Crystal	Space group	Case	Functional	Remark	Result
tetragonal (P42/nmc) Hf0.5Zr0.5O2:La with La at a cation-site fraction of 12.5% and compensating V_O at an O-site fraction of 3.12%	-	clamped to the polar phase's (111) plane at +2% biaxial strain, in its own lowest orientation, one quasi-random Hf14Zr14La4O62 cell	LDA	not checked against measurements; the tetragonal cell is distorted, and is tetragonal only on average	mean optical permittivity 5.23
amorphous InGaZnO4 generated with a cooling rate of 270 K/ps	-	O atom (bonded to 2 In, 1 Ga and 1 Zn; 3.27 Å from the defect) at interstitial H (charge -1; as H on metal; nearest metals Ga at 1.6 Å, Zn at 2.3 Å, Zn at 2.5 Å, In at 3.1 Å and Ga at 3.1 Å)	LAK on r2SCAN geometries	such values missed their lab check; a learned potential made the glass; usually not the lowest form at this charge; the sign means little, as η is near 1	quadrupole coupling C_Q of ¹⁷O 2.31 MHz
4H-SiC	P63mc	Ir on Si's site, on the hexagonal site of Si, net spin 1 μB at charge 0 and 2 μB at charge -1	r²SCAN	such values missed their lab check	relaxation energy (charge 0, from the geometry of charge -1) 0.26 eV; Huang Rhys factor (charge 0, from the geometry of charge -1) 3.5; effective phonon energy (charge 0, along the 0/-1 configuration coordinate) 63 meV; relaxation energy (charge -1, from the geometry of charge 0) 0.27 eV; Huang Rhys factor (charge -1, from the geometry of charge 0) 3.5; effective phonon energy (charge -1, along the 0/-1 configuration coordinate) 65 meV
HfO2(-111) (monoclinic, hydroxylated, 2.3 terminal OH nm⁻² + 2.3 bridging OH nm⁻²)	-	Hf atom (in C6H17HfN2O; bonded to 2 N and O, and to 2 O of the surface) of the adsorbed product of the step O-Hf(NEtMe)3* + H2O → O-Hf(NEtMe)2(OH)* + HNEtMe (earlier: Hf(NEtMe)4 binds at O-H and loses NEtMe as HNEtMe), coverage 0.76 per nm²	r2SCAN ΔSCF on r2SCAN+rVV10 geometries	its lab check passed, but had no case like this; its calibration, in a metal, may not carry over; the product may have lower forms; less sure for a transition metal in a compound	core-level Hf 4f7/2 binding energy (from the vacuum level of the adsorbate-free surface, calibrated to one measured line) 20.81 eV
aqueous [Au(NH3)2(OH)(H2O)]²⁺	-	square planar, singlet	ωB97M-V/SMD//B3LYP-D4 with no outer waters	-	HOMO energy -11.365 eV; LUMO energy (may be a diffuse state) -1.326 eV; continuum solvation energy -967.6 kJ/mol; dipole moment (about the center of mass) 7.69 D
gas-phase reaction GeH3Br → GeH3 + Br	-	-	PBE0-D3(BJ)	-	bond dissociation enthalpy at 298 K 340.0 kJ/mol; reaction entropy at 298 K and 1 bar 129 J/(mol K)
isolated system of one neutral magnesium atom and one neutral zinc atom	-	lowest electronic state found, head-on collision, by centre-of-mass energy	scalar-relativistic r2SCAN	not checked against measurements	distance of closest approach (at 1 eV) 2.210 Å; distance of closest approach (at 3 eV) 1.893 Å; distance of closest approach (at 10 eV) 1.485 Å; distance of closest approach (at 30 eV) 1.160 Å; distance of closest approach (at 100 eV) 0.885 Å; distance of closest approach (at 300 eV) 0.666 Å
otherwise H-covered Si(001)-(2×1) with SB steps (rebonded)	-	reaction GeH2(g) → GeH2* (addition to dangling bonds; the Ge atom bridges the two sites) at two neighbouring rebonded atoms at a step's foot (bare Si and bare Si), 4.73 nm² cell	r2SCAN+rVV10	-	zero-point correction to the reaction energy (from the separated reactants to the product) 0.14 eV
bare Mo(110) surface	-	reaction Si(OH)(OtBu)3 → Si(OH)(OtBu)2* + OtBu* (Si(OH)(OtBu)3 = tris(tert-butoxy)(hydroxy)silane), 1.12 nm² cell, gas at 10 Pa	transition-state theory on rev-vdW-DF2//r2SCAN+rVV10	this method missed its lab check on sticking probabilities; crowded by its periodic images; the adsorbed molecule has a nearly broken bond; with estimated vibrations	Arrhenius activation energy of the reaction from the adsorbed state (250 °C) 0.17 eV; log10 of the rate constant of the reaction from the adsorbed state in s⁻¹ (250 °C) 10.9
Cu (fcc) sigma-9 (221)[1-10] symmetric tilt boundary containing Si	-	one solute atom per 0.77 nm²	RPBE	the same calculation in r2SCAN missed its lab check	segregation energy from a substitutional site in bulk Cu (negative if bound) (most stable site) -0.20 eV
bare bixbyite-type In2O3(111)	-	reaction In* + 3 HCl(g) + 2 PEt3(g) → In vacancy holding 3 H + InCl3(PEt3)2(g) at a top In atom (originally bonded to 5 O), 1.78 nm² cell	ωB97M-V//r2SCAN+rVV10	not checked against measurements	overall reaction energy per atom removed -3.97 eV
R3m phase of InGaZnO4 with germanium impurities occupying 6.25% of the zinc lattice sites (7.7×10²⁰ per cm³)	-	crystal with Ga and Zn in separate layers, periodic array of neutral dopants, at the undoped r2SCAN lattice, no spin-orbit coupling	r²SCAN	not checked against measurements	Fermi level above the conduction band edge (undoped host with as many electrons in jellium) 1.423 eV
dissociative electron attachment to gas-phase SO2F2 yielding SOF2⁻ + O	-	-	r2SCAN-D4//ωB97X-D3(BJ)	not checked against measurements	thermochemical threshold energy at 0 K 3.03 eV
amorphous SiO2 with 4.1 OH per nm²	-	reaction O-H* + MoOF4 → O-MoOF3* + HF at a full inhibitor layer of (dimethylamino)trimethylsilane (bound by SiMe3(NMe2) + H* → SiC3H9* + C2H7N; 2.8 per nm²), 1.45 nm² cell, gas at 10 Pa	transition-state theory on rev-vdW-DF2//r2SCAN+rVV10	not checked against measurements; an unconfirmed saddle; one patch of a glass that a learned potential made; the slab has a lower form; with estimated vibrations	log10 of the net rate per site in s⁻¹, ignoring competing reactions (250 °C) -12.6; log10 of the net rate per site in s⁻¹, ignoring competing reactions (400 °C) -10.1; log10 of the net rate per site in s⁻¹, ignoring competing reactions (550 °C) -8.4
gaseous NiHBr	-	name: bromohydridonickel	ωB97X-D3(BJ)	-	Ni-H distance 1.513 Å; Ni-Br distance 2.255 Å; Br-Ni-H angle 150 degrees
Ge-substituted Pca2₁ Hf0.5Zr0.5O2, 9.38% of cation sites	-	stress-free, one quasi-random Zr15Hf14Ge3O64 cell, uniform polarization reversal with oxygen crossing the cation planes, through Pbcm	LDA	the same calculation in r2SCAN+rVV10 missed its lab check; real films switch at far lower fields	intrinsic coercive field from the path's steepest slope (forward) 18.9 MV/cm; intrinsic coercive field from the path's steepest slope (backward) 19.2 MV/cm
Ni_5 cluster on the clean α-Al2O3(0001) surface	-	unreacted with the surface	rev-vdW-DF2	the same calculation in r2SCAN+rVV10 missed its lab check; the flat form isn't level	energy of the heaped or upright form less the flat-lying form 0.46 eV
amorphous In-Ga-Zn oxide (In:Ga:Zn = 5:1:6)	-	In atom (bonded to 6 O at 2.14 to 2.33 Å), defect-free, quenched sample 2	HSE06 on r2SCAN geometries	such values missed their lab check, which had only other elements; a learned potential made the glass; the sign means little, as η is near 1	quadrupole coupling C_Q of ¹¹⁵In -169 MHz
the reaction CNH* → NH* + C* on Al-terminated RuAl(100)	-	-	harmonic transition-state theory on optB88-vdW//rev-vdW-DF2	the same calculation in rev-vdW-DF2 missed its lab check on barriers	log10 of the forward rate constant in s⁻¹ (200 °C) 1.5; log10 of the forward rate constant in s⁻¹ (300 °C) 3.5; log10 of the forward rate constant in s⁻¹ (400 °C) 5.0; log10 of the backward rate constant in s⁻¹ (300 °C, per site at unit coverages) 4.7
gaseous SnCp	-	name: (cyclopentadienyl)tin	CCSD(T)//ωB97X-D3(BJ)	not checked against measurements	vertical ionization energy 5.80 eV; adiabatic ionization energy 5.10 eV; vertical electron affinity 0.41 eV; adiabatic electron affinity (the anion is rearranged) 0.85 eV; anion vertical detachment energy (the anion is rearranged) 1.27 eV
SnS-type GeS monolayer	-	at +2% biaxial strain, relaxed from a polar start	GGA-PBEsol	not checked against measurements	valence band maximum relative to the vacuum above -4.907 eV; conduction band minimum relative to the vacuum above -3.359 eV
LaIr2Si2	P4/nmm	r2SCAN structure	HSE06 + Boltzmann transport with a constant mean free path	not checked against measurements	transverse orbital magnetoresistance Δρ/ρ (averaged over three axes, with field times mean free path at 100 T nm) 0.68 %; transverse orbital magnetoresistance Δρ/ρ (averaged over three axes, with field times mean free path at 1000 T nm) 24 %; longitudinal orbital magnetoresistance Δρ/ρ (averaged over three axes, with field times mean free path at 100 T nm) 0.19 %; longitudinal orbital magnetoresistance Δρ/ρ (averaged over three axes, with field times mean free path at 1000 T nm) 4.1 %
Se-substituted β-Ga2O3 (C2/m, Se on O sites, Se/(Se+O) = 2.78 at.%, 1.6×10²¹ cm⁻³)	-	periodic array of neutral dopants, site beside 3 Ga (1 of them tetrahedral), at the undoped r2SCAN lattice, no spin-orbit coupling	r²SCAN	not checked against measurements	computed mean energy of the second-lowest impurity band in the gap (above the valence band edge) 0.80 eV; computed bottom of the second-lowest impurity band in the gap (above the valence band edge) 0.63 eV; computed top of the second-lowest impurity band in the gap (above the valence band edge) 0.91 eV; filling of the second-lowest impurity band in the gap 100 %; share on Se of the second-lowest impurity band in the gap 36 %; share on Se's neighbors of the second-lowest impurity band in the gap 8 %
reaction Mo(NH2)Cp2* → MoCp2(NH)* + H* on Mo/N-terminated β-Mo2N(001)	-	-	harmonic transition-state theory on RPBE//rev-vdW-DF2	the program warned about an electronic state	log10 of the backward rate constant in s⁻¹ (300 °C, per site at unit coverages) 1.9
cation-codoped polar orthorhombic HfO2 containing Y (6.25% of cation sites) and Nb (6.25% of cation sites)	-	stress-free, one quasi-random Hf28Y2Nb2O64 cell	HSE06 on r2SCAN+rVV10 geometries	not checked against measurements	computed band gap (counting any defect levels) 4.66 eV
the reaction CH3CC* → CH2CC* + H* on Al-terminated Al3Ti(110)	-	-	harmonic transition-state theory on rev-vdW-DF2	this method missed its lab check on barriers	log10 of the forward rate constant in s⁻¹ (200 °C) 0.6; log10 of the forward rate constant in s⁻¹ (300 °C) 2.7; log10 of the forward rate constant in s⁻¹ (400 °C) 4.2; log10 of the backward rate constant in s⁻¹ (300 °C, per site at unit coverages) 4.7
heavily titanium-doped ZnO (P63mc, 2.78% of the zinc replaced, 1.2×10²¹ dopant atoms/cm³)	-	periodic array of neutral dopants, at the undoped r2SCAN lattice, no spin-orbit coupling	r²SCAN	the same calculation in HSE06 missed its lab check	computed change in the band gap (undoped host with as many electrons in jellium) -0.050 eV; rise of the absorption edge (undoped host with as many electrons in jellium) 1.854 eV; optical effective mass (undoped host with as many electrons in jellium) 0.565 m_e; unscreened plasma energy (undoped host with as many electrons in jellium) 2.40 eV
solid Nb(C9H20N3)(NMe2)4 (C9H20N3 has SMILES CCN=C([N-]C(C)(C)C)N(C)C)	-	molecular crystal, space group P21/c, 4 formula units per primitive cell, hypothetical packing copied from the Ta analogue	rev-vdW-DF2	this method missed its lab check on differences between like compounds; melting and decomposition are ignored; this method overstates metal-organics' vapor pressures, on average over tenfold; this functional's sublimation energies depend on the pseudopotentials	log10 of the vapor pressure in Pa (25 °C) -4.8; log10 of the vapor pressure in Pa (125 °C) 0.6; log10 of the vapor pressure in Pa (175 °C) 2.4; log10 of the vapor pressure in Pa (225 °C) 3.8; sublimation temperature at a vapor pressure of 1 Torr 440 K
ordered Hf0.5Zr0.5O2	No. 7	W–vacancy complex (W_Hf–V_Hf), an ordered alloy, in its lowest form at each charge	DD-r2SCAN	the supercell may bias an open shell's anisotropy; not checked against measurements	lowest principal value of the elastic dipole (positive if it expands the crystal) (charge -3, Fermi level at the valence band top) 1.2 eV; middle principal value of the elastic dipole (positive if it expands the crystal) (charge -3, Fermi level at the valence band top) 11.0 eV; highest principal value of the elastic dipole (positive if it expands the crystal) (charge -3, Fermi level at the valence band top) 12.6 eV
gas-phase dissociative electron attachment e⁻ + Nb(OMe) → Nb⁻ + OCH3	-	-	B2GP-PLYP-D3(BJ)//ωB97X-D3(BJ)	not checked against measurements; an atom's spin-orbit lowering may be too small	thermochemical threshold energy at 0 K 3.64 eV
gas-phase dissociative electron attachment e⁻ + ZnMe(StBu) → Zn(StBu)⁻ + CH3	-	-	ωB97M-V//ωB97X-D3(BJ)	not checked against measurements	thermochemical threshold energy at 0 K 1.45 eV
gaseous SiEtF	-	name: ethylfluorosilicon	ωB97M-V//ωB97X-D3(BJ)	-	change in the cation's energy on relaxing from the neutral's geometry -0.30 eV; change in the anion's energy on relaxing from the neutral's geometry -0.13 eV